DFT results

α-cristobalite SiO2(101) with 4.9 single silanols per nm², etch step (*NH)2(*O)SiF + HF(g) → (*NH)2SiF2 + *OH (HF breaking the Si-O back bond; NH in place of two of the site's O neighbours), 1.63 nm² cell / RPBE//r2SCAN+rVV10 (remark: not checked against measurements) / energy change on adsorption of the intact reactant (negative if bound): -0.37 eV / energy change on forming the product from the separated reactants: 0.15 eV / reaction energy at the most favourable site found (product relative to separated reactants): 0.10 eV
H-covered Si(001)-(2×1) with unrebonded SB step edges, apart from the reacting sites, reaction SiH2(g) → SiH2* (addition to dangling bonds; the Si atom bridges the two sites) at two neighbouring atoms of a step's edge (bare Si and bare Si), lateral cell area of 4.73 nm² / RPBE//r2SCAN+rVV10 (remark: not checked against measurements; a structure isn't fully relaxed; its electronic state is in doubt; one of the step's bonds has already formed) / energy of adsorption before reaction, with negative values for bound states: -2.03 eV
otherwise H-covered 4H-SiC(000-1) with bilayer steps, reaction Al(CH3)3(g) → Al(CH3)2* + CH3* (dissociative adsorption) at two neighbouring atoms of a step's edge (bare Si and bare Si), 2.62 nm² cell / HSE06-D3(BJ)//r2SCAN+rVV10 (remark: not checked against measurements; a structure isn't fully relaxed; its electronic state is in doubt) / energy of adsorption before reaction, with negative values for bound states: -1.86 eV / E(product) − E(separated reactants): -3.32 eV
clean Si(001)-2×1, reaction AsH2C(CH3)3(g) → AsHC(CH3)3* + H* (dissociative adsorption; AsHC(CH3)3 goes to the Si atom and H to the Ge atom) at the two atoms of one dimer (bare Si and bare Ge), 2.36 nm² cell / r2SCAN+rVV10 (remark: not checked against measurements) / energy of adsorption before reaction, with negative values for bound states: -1.57 eV / E(product) − E(separated reactants): -2.18 eV